Simulation summary

Q: What does DFT-PBE give for InBP2 (R3m, #160)?
A: The volume is 18.5 Å3/atom.

Task: estimate the DFT-PBE result for the (100) surface of TaNiAl2 (I-4m2) (5.7 Å film).
Answer: average nearest-neighbor distance 2.613 angstrom, slab thickness between the outermost nuclei 4.010 angstrom and minimum atomic pair distance r_min 2.558 angstrom

Task: estimate the DFT-PBEsol result for ordered LiBa0.5Sr0.5B3S6 (P1, #1) (remark: doubtful: it includes the strain energy of another functional's geometry).
Answer: mixing enthalpy with respect to Cc LiBaB3S6 and Cc LiSrB3S6 0.225 meV per atom

Q: What does DFT-PBEsol give for Cu2As (P4/nmm, #129)?
A: The ΔH_f is 0.00 eV per atom.

Q: What does DFT-PBEsol give for Ta3MnNa2O8 (R3m, #160)?
A: The ΔH_f is -2.28 eV per atom.

When Si0.5Ge0.5 (alloy, amorphous) is measured, the optical gap is 1.45 eV (film, hydrogenated a-Si,Ge:H, about 50 at.% Ge, glow discharge, Tauc plot).
Q: What does DFT-PBE give for the (110) zinc-blende Si0.5Ge0.5 surface (H-terminated 9.8 Å slab)?
A: The calculated bandgap energy is 1.09 eV.

Task: estimate the RPBE result for TiSc2SiO7 (Cm, #8) (remark: doubtful).
Answer: reciprocal of the direction-averaged inverse hole effective mass 5.629 m_e

Q: What does DFT-PBEsol give for the (110) VTiCN surface (P4/mmm, #123) (6.2-Å-thick slab)?
A: The calculated bandgap energy is 0.00 eV.

Task: estimate the DFT (LDA) result for the (11-20) surface of BaCuP (P63/mmc) (4.1 Å film).
Answer: ionisation energy 3.01 eV

Q: What does DFT-PBEsol give for the (11-20) WSiC2 surface (P6_3mc, #186) (4.7-Å-thick slab) (remark: doubtful: it includes the strain energy of another functional's geometry)?
A: The γ_surf is 2.29 J m⁻².

Q: What does DFT (r2SCAN) give for the (110) surface of AgInTe2 (I-42d) (4.6 Å film)?
A: The EA is 3.81 eV.

Task: estimate the HSE06+D3(BJ) result for the (001) surface of rock-salt ScN (Fm-3m) (4.5 Å film).
Answer: ionisation energy 3.88 eV

Q: What does DFT-PBEsol give for the (111) surface of L12 Pt3Zn (Pm-3m) (4.5 Å film)?
A: The density of states N(E) averaged over approximately E_F ± 0.2 eV is 1.065 states/eV per atom.

Task: estimate the DFT-PBE result for the (110) chalcopyrite Ga0.5Al0.5P surface (7.7-Å-thick slab) (remark: doubtful: it includes the strain energy of another functional's geometry).
Answer: γ_surf 0.84 J m⁻²

Q: What does MACE-MPA-0 (machine-learned potential) give for Al3Ru2Ni (P-3m1, #164)?
A: The ΔH_f is -0.69 eV per atom.

Task: estimate the DFT-PBE result for the neutral point defect V(Mn) in K2NiF4-type MnSr2O4 (28-atom simulation cell).
Answer: average outward displacement of the defect's nearest neighbors 0.200 angstrom and largest host-atom relaxation distance 0.302 angstrom

Q: What does DFT-PBEsol give for the (11-20) surface of HfZr2S6 (P-3m1) (9.4 Å film) (remark: doubtful: the gap is so narrow that the bands may be crossed or inverted)?
A: The calculated minimum vertical band gap is 0.436 eV.

Q: What does DFT-PBEsol give for NbYO4 (P2_1, #4)?
A: The average electron effective mass is 1.46 m_e.

Q: What does DFT-PBE give for L12 Au3Pt?
A: The alloy formation energy referenced to the Fm-3m phases of platinum and gold is 36.05 meV per atom.

Q: What does DFT-PBE give for the (110) surface of CoAg (P4/nmm) (3.9 Å film)?
A: The density of states N(E) averaged over approximately E_F ± 0.2 eV is 0.888 states/eV per atom, the spin polarisation in the vicinity of the Fermi level is -73.08 % and the largest single-site spin moment (m_max) is 1.883 μB.

Task: estimate the DFT (r2SCAN) result for the neutral point defect V(O) (site 1 of 6) in ordered W0.5Mo0.5O3 (Pc, #7) (32-atom simulation cell).
Answer: average outward displacement of the defect's nearest neighbors 0.060 angstrom and largest host-atom relaxation distance 0.351 angstrom

Q: What does PBE+D3(BJ) give for ordered P2Se2.5S0.5 (Cm, #8) (remark: doubtful: the cell and its end members may not have kept one structure)?
A: The mixing enthalpy with respect to C2/m P2Se3 and C2/m P2S3 is 8.907 meV per atom.

Task: estimate the SevenNet-0 (machine-learned potential) result for ordered Sn0.5Si0.5O2 (P2_1, #4).
Answer: volume 15.7 Å3/atom

Q: What does DFT-PBEsol give for the (100) CoMnAs surface (Pmm2, #25) (12.4-Å-thick slab)?
A: The net magnetization is 0.99 μ_B/atom.